Calculated properties

Calculations on silicon on the germanium site (SiGe) in YGeS in I4/mmm, No. 139 (site fraction 1/10) with HSE (remark: doubtful: it includes the strain energy of another functional's geometry) yield a substitution energy of 0.23 eV.
Calculations on gallium on the gold site (GaAu) in TiRhPtAu in I4̄m2, No. 119 (site fraction 1/8) with GGA-PBEsol yield a substitution energy of -1.45 eV.